Computed values

Ti2MnIr2NiAl2 (P-4m2), Ag atom occupying a Ni lattice site, 1 of 4 replaced by r²SCAN → unit-cell edge length a 4.230 Å, lattice parameter c 6.071 Å, doped-site bond distance d_avg, averaged over the 8 nearest neighbours 2.673 Å, change in average atomic volume 1.553 %
Nb3Si2 (P4/mbm), Hf atom occupying a Nb lattice site (6-fold site), 1 of 18 replaced by r²SCAN → unit-cell edge length a 6.739 Å, lattice parameter c 3.519 Å, doped-site bond distance d_avg, averaged over the 6 nearest neighbours 2.687 Å, change in average atomic volume 0.625 %